Hf₃ZrS₂Se₆ (space group No. 8) by HSE06+D3(BJ) -> calculated widest gap near the Fermi level 1.180 eV, calculated gap between filled and empty levels 1.180 eV
ordered GaTe₀.₅Se₀.₅, 2D sheet by vdW-DF3-opt2 -> calculated widest gap near the Fermi level 1.418 eV, calculated gap between filled and empty levels 1.418 eV
Cs₃RbCd₂Pb₂ (space group No. 6) by HISS -> calculated widest gap near the Fermi level 0.613 eV, calculated gap between filled and empty levels 0.613 eV
Cd₂Hg₈S₅Se₅ (space group No. 1), Te_Se (site 2 of 5), 1 out of 10 by PBE0 -> calculated widest gap near the Fermi level 0.910 eV, calculated gap between filled and empty levels 0.910 eV
Cd4Zn4SSe7 (space group Pm), Hg substituting for Cd (site 4 of 4), 1 in 8 by DD-r2SCANH -> calculated widest gap near the Fermi level 2.087 eV, calculated gap between filled and empty levels 2.087 eV
GeO2 (space group I-42d), neutral He interstitial, 24-atom cell by PBEsol -> calculated widest gap near the Fermi level 3.834 eV, calculated gap between filled and empty levels 3.834 eV; vs lab value: undoped GeO2 (amorphous): optical gap 5.63 eV
HgZn₇S₇Te (space group No. 6) by HISS -> calculated widest gap near the Fermi level 1.838 eV, calculated gap between filled and empty levels 1.838 eV
Hg₃Zn₃SeTe₅ (space group No. 6) by HSE06 -> calculated widest gap near the Fermi level 0.677 eV, calculated gap between filled and empty levels 0.677 eV